DFT results

With hybrid DFT (HSE06), we obtain for As vacancy in As2Se3 (P-1) (site 2i at 0.06 0.13 0.16) (remark: further charges may be stable; From another starting structure this defect rearranged the whole cell, so a lower form exists, its energies are upper limits, and its levels may be wrong) a charge-state transition level (-1/+1) referenced to the VBM of 0.66 eV, a charge-state transition level (-1/+1) under the CBM of 1.24 eV, a charge-state transition level (-3/-1) referenced to the VBM of 1.86 eV and a charge-state transition level (-3/-1) under the CBM of 0.04 eV. With r2SCAN with HSE06 band edges, we obtain for Se substituting for P (Se_P) in zinc phosphide Zn₇P₁₀ (Fdd2) (at (0.08, 0.25, 0.21) on the 16b Wyckoff position) (remark: further charges may be stable) a charge-state transition level (0/+1) referenced to the VBM of 2.10 eV and a charge-state transition level (0/+1) under the CBM of 0.02 eV. With hybrid DFT (HSE06), we obtain for B vacancy in ZnTi(BO3)2 (P21/c) (remark: further charges may be stable) a charge-state transition level (+1/+2) referenced to the VBM of 1.27 eV, a charge-state transition level (+1/+2) under the CBM of 3.12 eV, a charge-state transition level (0/+1) referenced to the VBM of 1.61 eV, a charge-state transition level (0/+1) under the CBM of 2.78 eV, a charge-state transition level (-3/0) referenced to the VBM of 2.09 eV and a charge-state transition level (-3/0) under the CBM of 2.30 eV. Calculations on a H interstitial (Hᵢ) in AgAlTeSe (I2₁2₁2₁) with hybrid DFT (HSE06) yield a charge-state transition level (-1/+1) referenced to the VBM of 1.13 eV and a charge-state transition level (-1/+1) under the CBM of 0.93 eV. Calculations on B substituting for Si (B_Si) in SiO₂ (Cc) (Wyckoff position 4a (0, 0.13, 0)) with r2SCAN with HSE06 band edges (remark: further charges may be stable) yield a charge-state transition level (-1/0) referenced to the VBM of 3.16 eV and a charge-state transition level (-1/0) under the CBM of 4.34 eV. Calculations on a F self-interstitial (Fᵢ) in strontium yttrium fluoride SrYF₅ (C2/c) with r2SCAN with HSE06 band edges yield a charge-state transition level (0/+1) referenced to the VBM of 1.06 eV, a charge-state transition level (0/+1) under the CBM of 8.42 eV, a charge-state transition level (-1/0) referenced to the VBM of 2.11 eV and a charge-state transition level (-1/0) under the CBM of 7.38 eV. Calculations on Ge substituting for C (Ge_C) in 4H-SiC (Wyckoff site 2b, x = 1/3, y = 2/3, z = 0.44) with hybrid DFT (HSE06) yield a charge-state transition level (+1/+2) referenced to the VBM of 0.04 eV, a charge-state transition level (+1/+2) under the CBM of 3.10 eV, a charge-state transition level (0/+1) referenced to the VBM of 0.43 eV and a charge-state transition level (0/+1) under the CBM of 2.71 eV. Calculations on Si substituting for Sb (Si_Sb) in orthorhombic Sb₂Se₃ (Wyckoff site 4c, atomic coordinates 0.36, 0.25, 0.96) with r2SCAN+rVV10 with HSE06 band edges yield a charge-state transition level (-1/+1) referenced to the VBM of 0.96 eV and a charge-state transition level (-1/+1) under the CBM of 0.45 eV. Calculations on an In-on-vanadium antisite (In_V) in wolframite-type InVO₄ with hybrid DFT (HSE06) yield a charge-state transition level (-2/-1) referenced to the VBM of 0.90 eV and a charge-state transition level (-2/-1) under the CBM of 2.14 eV. With hybrid DFT (HSE06), we obtain for In on Sn's site in MgSn2O3 (Pnma) (site 4c at 0.27 0.25 0.5) (remark: further charges may be stable) a charge-state transition level (-1/0) referenced to the VBM of 0.37 eV and a charge-state transition level (-1/0) under the CBM of 1.25 eV. With hybrid DFT (HSE06), we obtain for a missing Sr atom (V_Sr) in CaFe2O4-type SrIn₂O₄ a charge-state transition level (-2/0) referenced to the VBM of 1.23 eV and a charge-state transition level (-2/0) under the CBM of 2.25 eV. With r2SCAN with HSE06 band edges, we obtain for a missing Ge atom (V_Ge) in CuGePS (R3m) a charge-state transition level (-1/0) referenced to the VBM of 0.05 eV, a charge-state transition level (-1/0) under the CBM of 0.59 eV, a charge-state transition level (-2/-1) referenced to the VBM of 0.19 eV and a charge-state transition level (-2/-1) under the CBM of 0.45 eV. With hybrid DFT (HSE06), we obtain for N substituting for Te (N_Te) in CaYCuTeSe₂ (Cmcm) a charge-state transition level (-1/0) referenced to the VBM of 0.16 eV and a charge-state transition level (-1/0) under the CBM of 1.31 eV. With hybrid DFT (HSE06), we obtain for Zr on Y's site in YCuOSe (P4/nmm) a charge-state transition level (0/+1) referenced to the VBM of 1.99 eV, a charge-state transition level (0/+1) under the CBM of 0.44 eV, a charge-state transition level (-1/0) referenced to the VBM of 2.02 eV and a charge-state transition level (-1/0) under the CBM of 0.41 eV. With r2SCAN with HSE06 band edges, we obtain for As substituting for Si (As_Si) in ruthenium hafnium silicide Ru₂HfSi (Fm3̄m) a charge-state transition level (0/+1) referenced to the VBM of 0.84 eV and a charge-state transition level (0/+1) under the CBM of 0.00 eV. With PBE0, we obtain for Al on Sc's site in cubic Sc2O3 (Ia-3) a charge-state transition level (0/+1) referenced to the VBM of 0.87 eV and a charge-state transition level (-1/0) referenced to the VBM of 5.97 eV. Calculations on Cl substituting for O (Cl_O) in barium strontium oxide Ba₃SrO₄ (Cmmm) (Wyck. 4h, x/a = 0.26, y/b = 0, z/c = 0.5) with r2SCAN with HSE06 band edges (remark: further charges may be stable) yield a charge-state transition level (0/+1) referenced to the VBM of 3.40 eV and a charge-state transition level (0/+1) under the CBM of 0.00 eV. With DD-RSH-CAM, we obtain for a H interstitial (Hᵢ) in rhombohedral DyOF (remark: 4f levels left out) a charge-state transition level (-1/+1) referenced to the VBM of 5.21 eV and a charge-state transition level (-1/+1) under the CBM of 3.28 eV. With hybrid DFT (HSE06), we obtain for Cl substituting for O (Cl_O) in ScAlO₃ perovskite (Wyckoff site 4c, atomic coordinates 0.46, 0.25, 0.62) (remark: further charges may be stable) a charge-state transition level (0/+1) referenced to the VBM of 5.96 eV and a charge-state transition level (0/+1) under the CBM of 0.61 eV. Calculations on Li substituting for Zn (Li_Zn) in magnesium zinc selenide MgZnSe₂ (Pna2₁) with DD-RSH-CAM (remark: further charges may be stable) yield a charge-state transition level (-1/+1) referenced to the VBM of 0.61 eV and a charge-state transition level (-1/+1) under the CBM of 3.31 eV. With hybrid DFT (HSE06), we obtain for Ni substituting for Sn (Ni_Sn) in Mg₂SnGeN₄ (Pmn2₁) a charge-state transition level (0/+1) referenced to the VBM of 0.18 eV, a charge-state transition level (0/+1) under the CBM of 2.55 eV, a charge-state transition level (-1/0) referenced to the VBM of 0.94 eV, a charge-state transition level (-1/0) under the CBM of 1.79 eV, a charge-state transition level (-2/-1) referenced to the VBM of 2.65 eV and a charge-state transition level (-2/-1) under the CBM of 0.09 eV. Calculations on K substituting for Ba (K_Ba) in BaZnP₂O₇ (P1̄) with r2SCAN with HSE06 band edges (remark: further charges may be stable) yield a charge-state transition level (-1/0) referenced to the VBM of 1.49 eV and a charge-state transition level (-1/0) under the CBM of 5.02 eV. With r2SCAN+rVV10 with HSE06 band edges, we obtain for a missing Ga atom (V_Ga) in Ga₂TeSe₄ (I4/m) (remark: further charges may be stable) a charge-state transition level (0/+1) referenced to the VBM of 0.15 eV, a charge-state transition level (0/+1) under the CBM of 2.05 eV, a charge-state transition level (-1/0) referenced to the VBM of 0.27 eV, a charge-state transition level (-1/0) under the CBM of 1.93 eV, a charge-state transition level (-2/-1) referenced to the VBM of 0.52 eV and a charge-state transition level (-2/-1) under the CBM of 1.68 eV. Calculations on a C–vacancy defect pair (C_O–V_O) in monoclinic HfO₂ (P2₁/c) with PBE0 (remark: C_O–v_O(+8) may not be converged; C_O–v_O(+6) may not be converged) yield a charge-state transition level (+6/+8) referenced to the VBM of 1.57 eV. Calculations on a H interstitial (Hᵢ) in gallium aluminum nitride Ga₃AlN₄ (Pm) with DD-RSH-CAM yield a charge-state transition level (-1/+1) referenced to the VBM of 3.40 eV and a charge-state transition level (-1/+1) under the CBM of 0.86 eV. With hybrid DFT (HSE06), we obtain for an In-on-S antisite (In_S) in strontium indium sulfide SrIn₂S₄ (Fddd) (Wyck. 32h, x/a = 0.02, y/b = -0.0, z/c = 0.66) (remark: further charges may be stable) a charge-state transition level (+1/+3) referenced to the VBM of 1.25 eV, a charge-state transition level (+1/+3) under the CBM of 1.97 eV, a charge-state transition level (0/+1) referenced to the VBM of 2.46 eV, a charge-state transition level (0/+1) under the CBM of 0.76 eV, a charge-state transition level (-1/0) referenced to the VBM of 2.56 eV and a charge-state transition level (-1/0) under the CBM of 0.66 eV. Calculations on a Bi–C defect pair (Bi_Si–C_Si) in Si with hybrid DFT (HSE06) yield a charge-state transition level (0/+1) referenced to the VBM of 0.78 eV, a charge-state transition level (0/+1) under the CBM of 0.36 eV, a charge-state transition level (-1/0) referenced to the VBM of 1.02 eV and a charge-state transition level (-1/0) under the CBM of 0.13 eV. With hybrid DFT (HSE06), we obtain for N substituting for O (N_O) in CoBO₃ (R3̄c) a charge-state transition level (-1/0) referenced to the VBM of 2.73 eV and a charge-state transition level (-1/0) under the CBM of 0.53 eV. With r2SCAN with HSE06 band edges, we obtain for As vacancy in Hg2(AsO4)F (C2/c) (remark: further charges may be stable) a charge-state transition level (+2/+3) referenced to the VBM of 0.29 eV, a charge-state transition level (+2/+3) under the CBM of 1.91 eV, a charge-state transition level (0/+2) referenced to the VBM of 1.54 eV, a charge-state transition level (0/+2) under the CBM of 0.66 eV, a charge-state transition level (-1/0) referenced to the VBM of 1.82 eV and a charge-state transition level (-1/0) under the CBM of 0.39 eV. With r2SCAN with HSE06 band edges, we obtain for interstitial H in defect chalcopyrite HgAl2Se4 (I-4) a charge-state transition level (-1/+1) referenced to the VBM of 1.98 eV and a charge-state transition level (-1/+1) under the CBM of 0.43 eV. With r2SCAN with HSE06 band edges, we obtain for a Zr-on-Ca antisite (Zr_Ca) in CaZr₂TeO₈ (Cmmm) (remark: further charges may be stable) a charge-state transition level (0/+2) referenced to the VBM of 2.44 eV and a charge-state transition level (0/+2) under the CBM of 1.50 eV. With hybrid DFT (HSE06), we obtain for an Al–Sc defect pair (Al_Zr–Sc_Zr) in monoclinic ZrO₂ (remark: the host may rearrange around Al_Zr–Sc_Zr(0)) a charge-state transition level (-2/0) referenced to the VBM of 1.35 eV and a charge-state transition level (-2/0) under the CBM of 3.86 eV.